Computed values

Crystal  Symmetry  Case  Functional  Result
ordered ScSe₀.₇₅S₀.₂₅  Cmmm  -  r2SCAN  least plasma energy over polarisations 2.96 eV; ratio of the second-greatest to the greatest of the three principal plasma energies 0.79; share of sunlight that a flat surface absorbs 44 %; transmittance of daylight through a film 10 nm thick 65 %; plasmonic quality −ε1/ε2 at 633 nm 0.90; reflectance at 633 nm 60 %
La₂Te (lanthanum telluride)  I4/mmm  wavelength: 633, thickness: 10  PBEsol  least plasma energy over polarisations 2.24 eV; ratio of the second-greatest to the greatest of the three principal plasma energies 1; reflectance at 633 nm 62 %; plasmonic quality −ε1/ε2 at 633 nm 0.64; lightness L* 78; redness a* 0.00
CuRuO₄ (copper ruthenium oxide)  Cmmm  -  r2SCAN  least plasma energy over polarisations 1.90 eV; ratio of the second-greatest to the greatest of the three principal plasma energies 0.74; share of sunlight that a flat surface absorbs 47 %; transmittance of daylight through a film 10 nm thick 33 %; plasmonic quality −ε1/ε2 at 633 nm 0.00; reflectance at 633 nm 47 %
δ-WN  P-6m2  wavelength: 532, thickness: 10  PBEsol  least plasma energy over polarisations 8.29 eV; ratio of the second-greatest to the greatest of the three principal plasma energies 0.93; reflectance at 532 nm 52 %; plasmonic quality −ε1/ε2 at 532 nm 0.36; lightness L* 80; redness a* 8
Mn-Fe-Co compound MnFeCo₆  Amm2  wavelength: 633, thickness: 10  r2SCAN  least plasma energy over polarisations 6.44 eV; ratio of the second-greatest to the greatest of the three principal plasma energies 1
AuSb (gold antimonide)  Fm3̄m  wavelength: 633, thickness: 10  r2SCAN  least plasma energy over polarisations 9.93 eV; ratio of the second-greatest to the greatest of the three principal plasma energies 1; reflectance at 633 nm 79 %; plasmonic quality −ε1/ε2 at 633 nm 1.25; lightness L* 90; redness a* 4
BrHfS  Pmmn  -  r2SCAN+rVV10  least plasma energy over polarisations 0.59 eV; ratio of the second-greatest to the greatest of the three principal plasma energies 0.59; share of sunlight that a flat surface absorbs 56 %; transmittance of daylight through a film 10 nm thick 92 %; plasmonic quality −ε1/ε2 at 633 nm 0.00; reflectance at 633 nm 39 %
Ta₂Cr₂C₃ (tantalum chromium carbide)  C2/m  wavelength: 633, thickness: 10  PBEsol  least plasma energy over polarisations 2.28 eV; ratio of the second-greatest to the greatest of the three principal plasma energies 0.86; reflectance at 633 nm 55 %; plasmonic quality −ε1/ε2 at 633 nm 0.00; lightness L* 76; redness a* 4
BaSrZrNbO6  F-43m  -  r2SCAN  least plasma energy over polarisations 3.48 eV; ratio of the second-greatest to the greatest of the three principal plasma energies 1; share of sunlight that a flat surface absorbs 59 %; transmittance of daylight through a film 10 nm thick 94 %; plasmonic quality −ε1/ε2 at 633 nm 0.00; reflectance at 633 nm 1 %
LiSb₄Te₇  P3̄m1  wavelength: 750, thickness: 10  r2SCAN+rVV10  least plasma energy over polarisations 1.00 eV; ratio of the second-greatest to the greatest of the three principal plasma energies 1; reflectance at 750 nm 57 %; plasmonic quality −ε1/ε2 at 750 nm 0.00; lightness L* 83; redness a* 0.00
gold diantimonide (AuSb₂)  Pa3̄  wavelength: 633, thickness: 10  r2SCAN  least plasma energy over polarisations 4.86 eV; ratio of the second-greatest to the greatest of the three principal plasma energies 1; reflectance at 633 nm 63 %; plasmonic quality −ε1/ε2 at 633 nm 0.12; lightness L* 83; redness a* 2
Ca-Zn compound Ca₃Zn  Cmcm  -  r2SCAN  least plasma energy over polarisations 3.03 eV; ratio of the second-greatest to the greatest of the three principal plasma energies 0.97; share of sunlight that a flat surface absorbs 29 %; transmittance of daylight through a film 10 nm thick 53.2 %; plasmonic quality −ε1/ε2 at 555 nm 1.46; reflectance at 555 nm 69 %
Nb₂Cr₂C₃ (niobium chromium carbide)  Cmcm  wavelength: 633, thickness: 10  r2SCAN  least plasma energy over polarisations 1.69 eV; ratio of the second-greatest to the greatest of the three principal plasma energies 0.83; reflectance at 633 nm 55 %; plasmonic quality −ε1/ε2 at 633 nm 0.00; lightness L* 78; redness a* 0.00
V₅Ge (vanadium germanide)  P4₂/mmc  wavelength: 633, thickness: 10  r2SCAN  least plasma energy over polarisations 1.88 eV; ratio of the second-greatest to the greatest of the three principal plasma energies 1; reflectance at 633 nm 60 %; plasmonic quality −ε1/ε2 at 633 nm 0.08; lightness L* 81; redness a* 1
CaCr₄C₄ (calcium chromium carbide)  I4/m  wavelength: 555, thickness: 200  PBEsol  least plasma energy over polarisations 2.04 eV; ratio of the second-greatest to the greatest of the three principal plasma energies 0.76; reflectance at 555 nm 48 %; plasmonic quality −ε1/ε2 at 555 nm 0.00; lightness L* 74.4; redness a* -6
BCNiSc  P4/nmm  wavelength: 633, thickness: 10  PBEsol  least plasma energy over polarisations 2.74 eV; ratio of the second-greatest to the greatest of the three principal plasma energies 0.76; reflectance at 633 nm 50 %; plasmonic quality −ε1/ε2 at 633 nm 0.00; lightness L* 76; redness a* 0.00
Ti₃TlN (titanium thallium nitride)  Pm3̄m  wavelength: 633, thickness: 10  PBEsol  least plasma energy over polarisations 1.28 eV; ratio of the second-greatest to the greatest of the three principal plasma energies 1; reflectance at 633 nm 49 %; plasmonic quality −ε1/ε2 at 633 nm 0.00; lightness L* 80; redness a* -5
Ba₆Bi₃O (barium bismuth oxide)  Cmc2₁  wavelength: 633, thickness: 10  PBEsol  least plasma energy over polarisations 0.84 eV; ratio of the second-greatest to the greatest of the three principal plasma energies 0.62; reflectance at 633 nm 38 %; plasmonic quality −ε1/ε2 at 633 nm 0.00; lightness L* 68; redness a* 0.00
CaY₂O₂ (calcium yttrium oxide)  I4/mmm  wavelength: 1550, thickness: 10  PBEsol  least plasma energy over polarisations 1.16 eV; ratio of the second-greatest to the greatest of the three principal plasma energies 1; width of the clear window above the lowest plasmon 0.00 eV; reflectance at 1550 nm 76 %; plasmonic quality −ε1/ε2 at 1550 nm 1.71; lightness L* 65
GeSc₅Te₅  C2/m  -  r2SCAN  least plasma energy over polarisations 2.28 eV; ratio of the second-greatest to the greatest of the three principal plasma energies 0.88; share of sunlight that a flat surface absorbs 63 %; transmittance of daylight through a film 10 nm thick 35 %; plasmonic quality −ε1/ε2 at 633 nm 0.00; reflectance at 633 nm 37 %
CsNd₃Se₄ (cesium neodymium selenide)  P6₃/mmc  -  r2SCAN+rVV10  least plasma energy over polarisations 1.05 eV; ratio of the second-greatest to the greatest of the three principal plasma energies 1; share of sunlight that a flat surface absorbs 54 %; transmittance of daylight through a film 10 nm thick 91 %; plasmonic quality −ε1/ε2 at 633 nm 0.00; reflectance at 633 nm 23 %
Y₂BiO₂ (yttrium bismuth oxide)  I4/mmm  -  r2SCAN+rVV10  least plasma energy over polarisations 0.29 eV; ratio of the second-greatest to the greatest of the three principal plasma energies 1; share of sunlight that a flat surface absorbs 45 %; transmittance of daylight through a film 10 nm thick 95 %; plasmonic quality −ε1/ε2 at 633 nm 0.00; reflectance at 633 nm 65 %
ThHf₄N₆ (thorium hafnium nitride)  Cmcm  -  r2SCAN+rVV10  least plasma energy over polarisations 2.37 eV; ratio of the second-greatest to the greatest of the three principal plasma energies 0.63; share of sunlight that a flat surface absorbs 56 %; transmittance of daylight through a film 10 nm thick 79 %; plasmonic quality −ε1/ε2 at 633 nm 0.00; reflectance at 633 nm 33 %
ordered YSe₀.₈S₀.₂  I4/mmm  -  r2SCAN  least plasma energy over polarisations 3.46 eV; ratio of the second-greatest to the greatest of the three principal plasma energies 1; share of sunlight that a flat surface absorbs 32 %; transmittance of daylight through a film 10 nm thick 72 %; plasmonic quality −ε1/ε2 at 633 nm 1.83; reflectance at 633 nm 74 %